{"compound": "CdZnIn4Se4S4", "space_group": "F-43m", "system": "(100) surface", "method": "r²SCAN+rVV10", "remark": "may be polar", "surface energy [J m⁻²]": 0.7}
{"compound": "Sr4YBiSe4", "space_group": "I4/m", "method": "r2SCAN", "incompressibility [GPa]": 45}
{"compound": "Mg2SiO4", "space_group": "Fd-3m", "method": "HSE06", "calculated Eg [eV]": 7.0, "experiment": "Mg2SiO4 (forsterite, Pnma): band gap 8.7 eV (300 K, normal-incidence specular reflectance)"}
{"compound": "LaPd2Ga3", "space_group": "P6/mmm", "method": "r2SCAN", "formation enthalpy [eV atom⁻¹]": -0.8}
{"compound": "Li2SiTeO6", "space_group": "R3", "method": "r²SCAN+rVV10", "formation enthalpy [eV atom⁻¹]": -2.1}
{"compound": "La5Co12Al54(10-11) surface", "space_group": "P6/mmm", "system": "no spin", "method": "r2SCAN", "surface energy [J m⁻²]": 1.6}
{"compound": "YB2C2", "space_group": "Pbam", "method": "r2SCAN", "formation enthalpy [eV atom⁻¹]": -0.5}
{"compound": "Ta2Os5Ga2", "space_group": "Cmcm", "method": "r2SCAN", "crystal density [g/cm^3]": 18.04, "energy relative to competing phases [meV per atom]": 148, "cohesive energy per atom [eV atom⁻¹]": 7.11, "total DOS at the Fermi energy [per eV per atom]": 0.26}